Simulation summary

[DFT-PBEsol] PuCl3 (space group P63/m), +1.5% biaxial strain in the (0001) plane: min. optical phonon freq. at Γ (imag. as negative) = -55.53 cm^-1
[DFT-PBEsol] CaCu4P2 (space group R-3m), +1% biaxial strain in the (0001) plane: DOS near EF (about ±0.2 eV) = 0.201 states/eV per atom, E_strained − E_unstrained = 2.345 meV per atom, average in-plane stress (σxx + σyy)/2 (tensile > 0) = 2.560 GPa
[MS2] Y₃In (space group P4/mmm): heat of formation = -0.29 eV per atom
[MACE-MPA-0 (machine-learned potential)] La₂AgCu (space group Amm2) (remark: without LO-TO splitting): highest-frequency Γ mode without LO–TO splitting = 114 cm^-1